Crystal & Space group & Theory & Result & measured \\
\hline
molybdenum boride MoB₂ & P-6m2, #187 & r²SCAN & enthalpy of formation -0.41 eV/atom & MoB2 (hexagonal, P6/mmm): formation enthalpy = -96.2 kJ/mol (298 K) \\
LiCu3SeS & P21 & r²SCAN & net magnetization 0.00 μB per atom & - \\